DFT results

| compound | system | method | remark | core-level N 1s binding-energy shift (relative to N bonded to H and 2 C in gaseous HNMe2) [eV] | initial-state part of the N 1s shift (relative to N bonded to H and 2 C in gaseous HNMe2) [eV] | final-state (screening) part of the N 1s shift (relative to N bonded to H and 2 C in gaseous HNMe2) [eV] |
|---|---|---|---|---|---|---|
| amorphous SiO2 with 4.1 OH groups/nm² | N atom (in C2H8N, which has no bond to the surface; bonded to 2 H and 2 C; donating 2 H bonds to O) of reacted HNMe2 (turned into C2H8N (with H from the slab, with no bond to the surface)), adsorbed at an areal density of 0.69/nm² | r2SCAN ΔSCF on r2SCAN+rVV10 geometries | not checked against measurements; one small patch, and a learned potential made the glass; the surface is metastable, as it has a lower form; other products may be lower | 2.06 | 2.97 | -0.91 |